Calculated properties

Be2O8Te3 (space group #15); r2SCAN; density ρ 4.56 g/cm3; decomposition energy (negative if stable) 43 meV per atom; cohesive energy per atom 4.46 eV/atom
Y3GaO6 (space group Cmc21); r2SCAN; density ρ 5.42 g/cm3; decomposition energy (negative if stable) 1 meV per atom; cohesive energy per atom 6.67 eV/atom
Cu31O48Y (space group #146); r2SCAN+U; density ρ 6.07 g/cm3; decomposition energy (negative if stable) 222 meV per atom
AlCoLa (space group #12); PBEsol; density ρ 6.42 g/cm3
O13P2Si4 (space group #1); r2SCAN; density ρ 2.32 g/cm3; decomposition energy (negative if stable) 25 meV per atom; cohesive energy per atom 6.01 eV/atom
B2Tc3Y (space group #191); r2SCAN; density ρ 8.13 g/cm3; cohesive energy per atom 6.19 eV/atom; density of states at the Fermi level 0.553 per eV per atom
L12 Ir3Sc; r2SCAN; density ρ 17.16 g/cm3; decomposition energy (negative if stable) 6 meV per atom; cohesive energy per atom 7.01 eV/atom; density of states at the Fermi level 1.07 per eV per atom
HfZrFe4Si2 (space group P4/mmm); PBEsol; density ρ 9.12 g/cm3; decomposition energy (negative if stable) 112 meV per atom